potassium aluminium tetrafluoride (No. 11); Boltzmann equation in r²SCAN; share of the lattice thermal conductivity that is tunnelling between modes at 300 K by the Boltzmann equation in r2SCAN 19.86 %; ratio of the lattice thermal conductivity in r2SCAN at 300 K in the best direction to that in the worst 3.41; lattice thermal conductivity in r2SCAN at 300 K in the worst direction 1.49 W/(m K); mean width of the phonons, as a share of their frequency, in r2SCAN at 300 K 3.9 %; mean lattice thermal conductivity at 300 K by the Boltzmann equation in r2SCAN 3.57 W/(m K)
AgCu2PSe4 (No. 121); r²SCAN; shear modulus 20 GPa; Young's modulus 54 GPa